DFT results

At the GGA-PBEsol level, the (11-20) trigonal CsCaSbCl6 surface (P312) (10.5 Å slab) shows an electron affinity of 3.6 eV.

At the r2SCAN meta-GGA level, the (1 1 0) orthorhombic MgHg2SSe2 surface (Cmc21) (12.6 Å slab) shows an IP of 5.9 eV.

According to r²SCAN+D3(BJ), Se replacing Br (Se(Br)) in hexagonal Zr2Br3Cl3 (P-62m) (site fraction 1/9) has a lattice parameter a of 6.618 Å, a c-axis lattice parameter of 6.145 Å, a mean distance between the dopant and its 2 nearest neighbours of 2.558 Å and a ΔV_atom/V_atom of -0.208 %.

According to r²SCAN+D3(BJ), F replacing O (F(O)) in hexagonal SrHOBr (P63mc) (site fraction 1/8) has a calculated widest band gap in the vicinity of the Fermi level of 4.784 eV and a calculated E_gap (HOMO-LUMO) of 0.000 eV.

At the HISS level, Th3Pt4 (R-3) shows a near-Fermi-level density of states (DOS, window half-width ≈ 0.4 eV) of 0.463 states/eV per atom.

At the GGA-PBEsol level, the (1 1 0) monoclinic La3NPSb surface (P21/m) (11.5 Å slab) shows a surface energy σ of 0.8 J/m².

According to r2SCAN meta-GGA, Sr4SbP2 (I-42d) has a lattice parameter a of 9.568 Å and a c-axis lattice parameter of 9.447 Å.

According to GGA-PBEsol, Ca3SiO5 (P63mc) has a calculated widest band gap in the vicinity of the Fermi level of 2.870 eV and a calculated E_gap (HOMO-LUMO) of 2.870 eV.

According to GGA-PBEsol, La replacing Sr (La(Sr)) in trigonal SrAgCu2Sb2 (P-3m1) (site fraction 1/4) has a substitution energy of -0.6 eV.

According to optPBE-vdW, the (1 1 0) orthorhombic V3C surface (Cmcm) (8.4 Å slab) has a calculated Eg of 0.0 eV.

According to SevenNet-0 (machine-learned potential), Cu4Al3GaTe8 (C2) has a bulk elastic modulus of 50 GPa.

At the r2SCAN meta-GGA level, orthorhombic BeCdSe2 (Pmn21) shows a formation energy of -0.8 eV per atom.

At the r2SCAN meta-GGA level, a neutral vanadium monovacancy (v(V)) (site 2 of 2) in orthorhombic V2NbMoTe8 (Pmm2) (simulation box of 24 atoms) shows a near-Fermi-level density of states (DOS, window half-width ≈ 0.4 eV) of 0.545 states/eV per atom, a spin polarization near the Fermi level of 25.85 % and a highest spin moment of any atom of 1.097 Bohr magnetons.

According to GGA-PBEsol, tetragonal Ca2Ag (I4/mcm) has a near-Fermi-level density of states (DOS, window half-width ≈ 0.2 eV) of 0.771 states/eV per atom, a Voigt–Reuss–Hill shear modulus of 13.53 GPa, a VRH-averaged elastic modulus E of 35.55 GPa, a single-crystal elastic constant C11 of 51.48 GPa, a single-crystal elastic constant C12 of 24.18 GPa and a single-crystal elastic constant C13 of 22.93 GPa.

According to HSE06 hybrid DFT, a neutral Se-on-Al antisite (Se(Al)) (site 1 of 2) in triclinic ZnAl2SeTe3 (P1) (simulation box of 35 atoms) has a calculated E_gap (HOMO-LUMO) of 0.833 eV, a net spin magnetization integrated over the cell of 1 Bohr magnetons and a highest spin moment of any atom of 0.204 Bohr magnetons.

At the r2SCAN meta-GGA level, Si replacing N (Si(N)) in tetragonal Ba3ZnN2O (P4/mmm) (site fraction 1/8) shows a net spin magnetization integrated over the cell of 1 Bohr magnetons and a highest spin moment of any atom of 0.174 Bohr magnetons.

At the HSE06 hybrid DFT level, a (001) film of Sr2SbBr (about 10 Å thick ({100} on the underlying cubic axes), with As for the outermost Sb) shows a calculated Eg^dir of 1.682 eV.

At the DFT-LDA level, a sheet of YGaI (P-3m1) (1 layer) shows a WF of 4.4 eV.

According to HSE06 hybrid DFT, cubic Ag3PSe4 (P-43n) has a calculated widest band gap in the vicinity of the Fermi level of 0.950 eV and a calculated E_gap (HOMO-LUMO) of 0.950 eV.

At the GGA-PBEsol level, the (100) surface of AgInGeO4 (I-4) (5.4 Å film) shows an IP of 6.8 eV.

According to r2SCAN meta-GGA, triclinic Ca4Pd3PtIn2 (P1) has a bulk elastic modulus of 67 GPa.

At the r²SCAN+D4 level, In substituting for Cd in Cd3Zn4Se7 (R3) (1 in 6) shows a calculated widest band gap in the vicinity of the Fermi level of 1.205 eV and a calculated E_gap (HOMO-LUMO) of 0.000 eV.

At the r²SCAN+D3(BJ) level, Te replacing I (Te(I)) in a sheet of LaPtI (site fraction 1/8) shows a net spin magnetization integrated over the cell of 0.991 Bohr magnetons and a highest spin moment of any atom of 0.087 Bohr magnetons.

According to r2SCAN meta-GGA, a neutral P vacancy (4-fold site) in Y2Ni4CuP3 (P-4m2) (40-atom cell) has a near-Fermi-level density of states (DOS, window half-width ≈ 0.4 eV) of 0.564 states/eV per atom.

At the GFN1-xTB (tight binding) level, monoclinic Si8CGe7 (Pm) shows a near-Fermi-level density of states (DOS, window half-width ≈ 0.4 eV) of 0.122 states/eV per atom.

According to r2SCAN meta-GGA, the (110) surface of Hf4Pd (I4/mmm) (6.8 Å film) has a mean NN distance of 2.862 Å, a separation of the film's two opposite outermost atomic planes of 4.383 Å and a shortest interatomic distance of 2.759 Å.

At the r2SCAN meta-GGA level, the (1 0 1) tetragonal Lu2MoO6 surface (I-42m) (7.7 Å slab) shows an IP of 6.7 eV.

At the r²SCAN+rVV10 level, a neutral O monovacancy (V(O)) (site 3 of 3) in double perovskite La2NiPtO6 (simulation box of 40 atoms) shows a net spin magnetization integrated over the cell of 8 Bohr magnetons and a highest spin moment of any atom of 1.620 Bohr magnetons.

According to HSE06 hybrid DFT, monoclinic ZnCdS2 (Pm) has a volume per atom of 23 Å3/atom.

At the r2SCAN meta-GGA level, hexagonal Nb4GaC2P (P-6m2) shows a near-Fermi-level density of states (DOS, window half-width ≈ 0.4 eV) of 0.366 states/eV per atom.

According to HISS, the (1 0 1) α-cristobalite GeO2 surface (P41212) (8.2 Å slab) (remark: doubtful: it includes the strain energy of another functional's geometry) has a surface energy σ of 0.7 J/m².

At the PBE0 level, trigonal ScGaAl2O6 (P-3m1) shows a calculated widest band gap in the vicinity of the Fermi level of 5.944 eV and a calculated E_gap (HOMO-LUMO) of 5.944 eV.